Calculated properties

BaBi₂O₆ [#162], oxygen interstitial, equilibrated with the crystal's decomposition phases by r2SCAN with HSE06 band edges -> E_form at the VBM (q = +3) -2.61 eV, E_form at the VBM (q = +1) -0.53 eV
RbPtOsO₆ [#74] by DFT-r2SCAN -> modulus of the osmium nuclear quadrupole coupling e²Qq/h 345 MHz, highest Os NQR frequency 184 MHz
RhIr₂Te₆ [#12], 193Ir Mössbauer spectrum by DFT-r2SCAN -> ΔEQ(Ir) -1.72 mm/s, EFG Vzz (Ir) -10.4 ×10²¹ V/m², ηQ(Ir) 0.67
MnPS₃ (manganese thiophosphate) [#14] by r2SCAN + SOC -> magnetocrystalline anisotropy coefficient 0.0026 MJ/m³, MAE 0.0017 meV per magnetic atom
SrGa2Te4 [Cccm], holes by HSE06 + SOC -> (S²σ/τ)_max at T = 300 K subject to abs(S) ≥ 100 μV/K 5.2 ×10¹⁰ W/(m K² s)
RbRuHCl₆ [#2] by r2SCAN+rVV10 shifted to the HSE06 gap -> α at 589 nm (direct transitions only) 3.0 per μm
MoIr₂Zn [#123], 193Ir Mössbauer spectrum by DFT-r2SCAN -> ΔEQ(Ir) 2.41 mm/s, EFG Vzz (Ir) 15.6 ×10²¹ V/m², ηQ(Ir) 0.00
La₂AgAuGe₂ [#156], 197Au Mössbauer spectrum by DFT-r2SCAN -> ΔEQ(Au) 4.48 mm/s, EFG Vzz (Au) 42.2 ×10²¹ V/m², ηQ(Au) 0.00
Sr5Pt2Au [I4/mcm] by DFT-r2SCAN -> number of interstitial electrons per formula unit 0.05
Ba₃SrFe₂O₉ [#164] by r2SCAN + SOC -> Fe orbital magnetic moment (spin quantization axis along c) 0.005 μ_B, orbital moment μL of Fe for spins parallel to the a axis 0.007 μ_B
Mg₂Cr₃O₈ [#2] by r2SCAN + SOC -> magnetocrystalline anisotropy coefficient 0.41 MJ/m³, MAE 0.11 meV per magnetic atom, magnetic anisotropy field HK 2.0 T, magnetic hardness parameter κ 1.38, upper limit of the energy product 54 kJ/m³
Zn on Ga2AsSb(001) by r2SCAN with HSE06 band edges (remark: this method failed a lab check: a barrier's change between two contacts on one III–V crystal; this method failed a lab check: a barrier's change between two nitrides or other such compounds on Si or Ge) -> n-SBH 0.36 eV, p-SBH 0.05 eV
α-trizinc divanadate, free holes by r2SCAN + SOC -> (S²σ/τ)_max at T = 300 K subject to abs(S) ≥ 100 μV/K 9.0 ×10¹⁰ W/(m K² s)
Y3Ir2Si4 [C2/m] by DFT-r2SCAN -> EFG Vzz (Ir) 23.0 ×10²¹ V/m², ηQ(Ir) 0.85, modulus of the iridium nuclear quadrupole coupling e²Qq/h 454 MHz, highest Ir NQR frequency 253 MHz
YNb2Fe2 [I4/mmm] by r2SCAN + SOC -> magnetocrystalline anisotropy coefficient 0.15 MJ/m³, MAE 0.042 meV per magnetic atom
Sc₂Ir₃Si [#194], 193Ir Mössbauer spectrum by DFT-r2SCAN -> ΔEQ(Ir) -4.45 mm/s, EFG Vzz (Ir) -26.3 ×10²¹ V/m², ηQ(Ir) 0.79
AlSe (aluminium monoselenide) [#194], free holes by HSE06 + SOC -> Seebeck coefficient α for a doping density of 1e+21/cm³ at 300 K 30 uV/K
a-Al₂HfO₅, calcium in an interstitial position by DFT-HSE06 (remark: this method failed its lab check; a learned potential made the glass; the carrier often lies away from the defect) -> site-to-site spread (1σ) of the (+2/0) transition level above the valence band maximum 0.16 eV
interface between TaN and ZnO(000-1) by DFT-r2SCAN -> interface energy per unit area -2.04 J/m^2
Cs₂PdI₂Cl₄ [#139] by r2SCAN+rVV10 shifted to the HSE06 gap -> α at 589 nm (direct transitions only) 43 per μm
In3AlN4 [Cm], O on N's site, site 2a at 0.43 0 0.1, in equilibrium with the phases into which the crystal would decompose by r2SCAN with HSE06 band edges (remark: further charges may be stable) -> defect formation energy E^f for a mid-gap Fermi level -0.48 eV
rhombohedral double perovskite Ba₂BiSbO₆(10-11) on an orthorhombic MgB₇(001) substrate by r2SCAN+rVV10 with HSE06 band edges (remark: this method missed its lab check) -> conduction band step from MgB₇ to Ba₂BiSbO₆ -0.65 eV
Mn₂CrAl [#123] by r2SCAN + SOC -> Mn orbital magnetic moment (spin quantization axis along c) 0.012 μ_B, Cr orbital magnetic moment (spin quantization axis along c) -0.017 μ_B, orbital moment μL of Mn for spins parallel to the a axis 0.012 μ_B, orbital moment μL of Cr for spins parallel to the a axis -0.015 μ_B
Ni₃Pd₅ [#65] by DFT-r2SCAN -> intraband plasma frequency 5.43 eV, root mean square (RMS) electron velocity on the Fermi surface 4.63 ×10⁵ m/s, resistivity–mean free path product (ρλ) 10.3 ×10⁻¹⁶ Ω m², minimum plasma frequency 5.30 eV, largest intraband plasma frequency 5.49 eV, ρ0λ along the best axis 9.75 ×10⁻¹⁶ Ω m²
Na₃RhTi₂S₆ [#12] by r2SCAN shifted to the HSE06 gap -> α at 589 nm (direct transitions only) 9.3 per μm
Li2AgNpSe4 [P2/m] by DFT-r2SCAN -> V/N 22 Å3/atom
tetragonal NbAs(001) on orthorhombic GeS(100) by r2SCAN+rVV10 -> interface dipole potential step ΔV 0.69 eV
CaIr2Si2 [I4/mmm] by DFT-r2SCAN -> EFG Vzz (Ir) 4.47 ×10²¹ V/m², ηQ(Ir) 0.00
Ca₅P₃ [#140] by DFT-HSE06 -> calculated Eg^dir 1.04 eV
SrAl₂Sb₂ [#166], free holes by r2SCAN + SOC (remark: The undoped crystal's own electrons and holes change the coefficient by 10 μV/K or more up to 10¹⁸ per cm³ at 300 K, up to 10¹⁹ at 600 K and up to 10¹⁹ at 900 K, and the second set's often at heavier doping and lower temperature too. Those values, of which some even have their sign reversed, hang on the gap, and on giving electrons and holes the same relaxation time. r2SCAN usually makes a gap too narrow. HSE06 gives these bands a gap of 0.29 eV) -> Seebeck coefficient α for a doping density of 1e+18/cm³ at 600 K -25 uV/K
a-AlN, chlorine substituting for nitrogen by DFT-HSE06 (remark: this method failed its lab check in oxides; a learned potential made the glass; the carrier often lies away from the defect) -> site-to-site spread (1σ) of the (+1/0) transition level above the valence band maximum 0.42 eV
CsTl₂HgCl₅ [#140] by r2SCAN+rVV10 -> ηQ(Tl) 0.48